When the gas-phase insertion RuOF4 + SiCl2 → RuO(SiCl2F)F3 is calculated with ωB97X-D3(BJ) (remark: a species has a lower, rearranged form), the q(Ru) (Hirshfeld, product) is 0.76 e and the q(Si) (Hirshfeld, product) is 0.35 e.